formula  space group  system  theory  remark  formation energy [eV]
Hf2Zr4TiN7  Cm  neutral N vacancy (site 4 of 7), 42-atom cell, from the pure elements  PBEsol  -  2.99
Y3Sc3In2N8  Pm  neutral In vacancy (site 2 of 2), 32-atom cell, from the pure elements  r²SCAN+D3(BJ)-ATM  -  5.79
trigonal cobalt silicide CoSi4  P3121, trigonal  neutral Si vacancy (site 2 of 3), silicon-rich, 30 atoms/cell  optPBE-vdW  -  1.57
tetragonal strontium nickel tantalum oxide Sr2NiTaO6  I4/m, tetragonal  neutral O vacancy (6-fold site), 40-atom supercell, referenced to the pure elements  r2SCAN  -  2.30
rhombohedral yttrium manganese tin oxide Y2MnSnO6  R3, rhombohedral  neutral Sn vacancy, 40-atom supercell, referenced to the pure elements  optB88-vdW  doubtful: it includes the strain energy of another functional's geometry  0.08
orthorhombic TiNbMo14 intermetallic  Cmmm, orthorhombic  neutral Mo vacancy (site 6 of 6), 32-atom supercell, referenced to the pure elements  r²SCAN+SOC  doubtful: it includes the strain energy of another functional's geometry  3.41
tetragonal lanthanum manganese aluminum carbide LaMn2Al2C  P4/mmm, tetragonal  neutral Al vacancy, 24-atom supercell, referenced to the pure elements  PET-OMat-S (machine-learned potential)  -  1.59
rhombohedral Ta2W3S9Se  R3m, rhombohedral  neutral W vacancy (site 2 of 3), 45-atom supercell, referenced to the pure elements  r2SCAN  doubtful: it includes the strain energy of another functional's geometry  5.58